DFT results

[G0W0@HSE06] Ca3VN3 [Cmcm], start: HSE06: least direct gap by G0W0 from HSE06 with spin-orbit coupling = 2.07 eV, excess of the least direct gap over the band gap by G0W0 from HSE06 with spin-orbit coupling = 0.00 eV
[G0W0@HSE06 (with r2SCAN's spin-orbit coupling added)] rhombohedral Bi6MoO12 [No. 148], start: HSE06: least direct gap by G0W0 from HSE06 with spin-orbit coupling = 3.24 eV, excess of the least direct gap over the band gap by G0W0 from HSE06 with spin-orbit coupling = 0.38 eV